Compound  System  Functional  Remark  ¹⁷O QCC (C_Q) [MHz]  Asymmetry parameter η of the electric field gradient tensor
amorphous InGaZnO4 generated with a cooling rate of 3 K/ps  O atom (bonded to 2 In and 1 Zn; 2.66 Å from the defect) at interstitial H (charge -1; as H on metal; nearest metals Zn at 1.6 Å, Zn at 1.7 Å, Ga at 2.7 Å, In at 2.9 Å and In at 3.3 Å)  r²SCAN  such values missed their lab check; a learned potential made the glass; usually not the lowest form at this charge  4.74  0.21